At the DFT (r2SCAN) level, MoNb2Ta (space group Fm-3m, no. 225) shows a density of states within about 0.2 eV of the Fermi level of 1.056 states/eV per atom and a mean Fermi velocity of 6.112 10⁵ m/s. At the SCAN level, AsLiSSe (space group Cm, no. 8) (+0.5% biaxial strain in the (100) plane) shows a volume of 20.7 Å³/atom. At the DFT-PBEsol level, H2KO6RbS2 (space group P1, no. 1) (+3% uniaxial strain along [001], other dimensions held) shows an energy relative to the unstrained cell of 0.571 meV/atom and a uniaxial stress, positive in tension of 0.765 GPa. At the hybrid DFT (HSE06) level, Ni3N (space group P6322) shows an elastic constant C33 of 315.4 GPa, an elastic constant C44 of 88.47 GPa, a Poisson's ratio (Hill average) of 0.328, a longitudinal speed of sound in a polycrystal of 6.184 km/s, a transverse speed of sound in a polycrystal of 3.128 km/s and an elastic Debye temperature of 491.8 K.